Calculated properties

| Formula | Symmetry | Theory | Remark | E_form [eV per atom] |
|---|---|---|---|---|
| AuBaSc | P4/nmm, #129 | PET-OMAD-S (machine-learned potential) | - | -0.5 |
| AsCaClZn | R-3m, #166 | PET-OMAD-S+D3(BJ) (machine-learned potential) | - | -1.3 |
| α-B2CU | - | DFT (PBEsol) | - | -0.4 |
| ordered Hf0.5Zr0.5S2 | C2/c, #15 | rVV10 | - | -1.7 |
| Al12NbTi3 | Im-3m, #229 | OFR2 | - | -0.4 |
| Au3CuZn7 | Cm, #8 | PET-OMat-S (machine-learned potential) | - | -0.2 |
| CCrFe2Sn | P4/mmm, #123 | MACE-MPA-0 (machine-learned potential) | - | 0.0 |
| Cu3Pt12W | P4/mmm, #123 | hybrid DFT (HSE06) | - | -0.2 |
| AgAuK2S2 | C2/m, #12 | DFT (r2SCAN) | - | -0.9 |
| I6InRbTlY | R3, #146 | DFT (PBEsol) | - | -1.2 |
| AsBa4 | Pm-3m, #221 | SCAN+rVV10 | doubtful: it includes the strain energy of another functional's geometry | -0.5 |
| RbLiZnO2 | C2/m | r2SCAN+D4 | - | -1.7 |
| Ca4In3Mg | R-3m, #166 | PET-OMat-S (machine-learned potential) | - | -0.4 |
| Au2MgRb2Te4Zn | C222, #21 | MACE-MPA-0 (machine-learned potential) | - | -0.7 |
| AlGa4Sb3Se3 | Pmm2, #25 | DFT (PBEsol) | - | -0.3 |
| Sb4STe5 | Pm | r2SCAN+D3(BJ) | - | -0.1 |
| ScTeSe | Cmcm | DFT (PBEsol) | - | -1.2 |
| Al2LiNaSe4 | I-4, #82 | rSCAN | - | -1.2 |
| SrYCuSeTe2 | Cmcm | DFT (PBEsol) | - | -1.3 |
| Pd6AuIn8 | R-3 | DFT (PBEsol) | - | -0.5 |
| Ba3Mg4Au4 | Immm | DFT (r2SCAN) | - | -0.6 |
| fluorite-type PtSn2 | - | PET-OMAD-S (machine-learned potential) | - | -0.5 |
| S2SiTe3Y6 | C2/m, #12 | DFT (PBEsol) | - | -1.6 |
| AsK4P3Si2 | Cm, #8 | DFT (PBEsol) | - | -0.5 |